Simulation summary

| crystal | method | remark | Δ_rH(298 K) [kJ/mol] |
|---|---|---|---|
| gas-phase reaction Al(CH3)2Cp → Al(CH3)Cp + CH3 | r2SCAN+rVV10//PBE0-D3(BJ) | not checked against measurements | 297.1 |